Calculated properties

| Formula | Case | Theory | Remark | Infrared intensity (per cell, summed over both in-plane directions) [km/mol] |
|---|---|---|---|---|
| amorphous SiO2 surface with 4.1 OH groups per nm² | band of the rock of CH3 bonded to C (the 2nd highest in wavenumber of 3 such; 3 modes per cell) at the reacting site before the step O-H* + O-Hf(NEtMe)3* → (O)2Hf(NEtMe)2* + HNEtMe (earlier: Hf(NEtMe)4 binds at O-H and loses NEtMe as HNEtMe), cell covering 1.5 square nanometres | DFT (PBEsol) | not checked against measurements; one small patch, and a learned potential made the glass; rough, from few k-points | 63 |